DFT results

Q: What does OFR2 give for a neutral Co-on-Fe antisite defect in NbFeCo4 (#216) (24-atom cell, from the pure elements) (remark: doubtful: it includes the strain energy of another functional's geometry)?
A: The formation energy is 0.08 eV.

Task: estimate the PBEsol+D3 result for a neutral Cd vacancy in Mg2CdZnO4 (P4/mmm) (32-atom cell, from the pure elements) (remark: doubtful: it includes the strain energy of another functional's geometry).
Answer: formation energy 4.14 eV

Q: What does PBEsol give for a neutral Pd self-interstitial in Ti4PdS8 (#12) (26-atom cell, from the pure elements)?
A: The formation energy is -0.18 eV.

Task: estimate the PET-OMat-S (machine-learned potential) result for a neutral vanadium self-interstitial in VSnPtS6 (#8) (27-atom cell, from the pure elements) (remark: doubtful: it includes the strain energy of another functional's geometry).
Answer: formation energy -1.41 eV

Task: estimate the r2SCAN+D3(BJ) result for a neutral vacancy on the Hf sublattice (site 2 of 4) in Hf4SSe6Te (#156) (36-atom cell, from the pure elements).
Answer: formation energy 8.39 eV

Q: What does r2SCAN give for a neutral Mg interstitial in Mg2Au3Ag4 (C2/m) (36-atom cell, from the pure elements) (remark: doubtful: a label or description may not fit the structure that was computed)?
A: The formation energy is 1.75 eV.

Task: estimate the LDA result for a neutral vacancy on the Zr sublattice in Ba2ZrPdO6 (#225) (40-atom cell, from the pure elements) (remark: doubtful: it includes the strain energy of another functional's geometry).
Answer: formation energy 14.44 eV

Task: estimate the AM05 result for a neutral Cu-on-Mg antisite defect (next to 1 Cu, 12 Mg and 1 Y) in Mg11YCu (#12) (52-atom cell, from the pure elements) (remark: doubtful: it includes the strain energy of another functional's geometry).
Answer: formation energy 0.56 eV

Q: What does HSE06 give for a neutral vacancy on the As sublattice (next to 3 Os and 6 Zr) in ZrOsAs (#157) (27-atom cell, from the pure elements) (remark: doubtful: it includes the strain energy of another functional's geometry)?
A: The formation energy is 3.58 eV.

Task: estimate the PBEsol result for a neutral vacancy on the Ni sublattice (site 2 of 2) in Ni3GeSe4 (#121) (32-atom cell, from the pure elements).
Answer: formation energy 0.41 eV

Task: estimate the PBEsol result for a neutral Pt vacancy (next to 8 Pt and 4 Ti) in TiPt6Ga (P4/mmm) (32-atom cell, from the pure elements) (remark: doubtful).
Answer: formation energy 2.07 eV

Task: estimate the MACE-MPA-0 (machine-learned potential) result for a neutral S-on-Au antisite defect in AuCu2GaS4 (#121) (32-atom cell, from the pure elements).
Answer: formation energy 0.88 eV

Task: estimate the SevenNet-0 (machine-learned potential) result for a neutral vacancy on the O sublattice in KLi6IrO6 (#166) (28-atom cell, from the pure elements).
Answer: formation energy 3.02 eV

Q: What does HSE06 give for a neutral Al-on-Ga antisite defect (next to 3 P and 1 Sb) in Ga4Al2P3Sb3 (#6) (24-atom cell, from the pure elements) (remark: doubtful: it includes the strain energy of another functional's geometry)?
A: The formation energy is -0.34 eV.

Q: What does PET-MAD-S 1.6 (machine-learned potential) give for a neutral Nb-on-Mo antisite (next to 8 W) in Nb2W4Mo3 (P-3m1) (36-atom cell, from the pure elements)?
A: The formation energy is -0.05 eV.

Task: estimate the HSE06 result for a neutral In-on-Ga antisite defect in In2GaAsSb2 (#115) (24-atom cell, from the pure elements) (remark: doubtful: it includes the strain energy of another functional's geometry).
Answer: formation energy 0.07 eV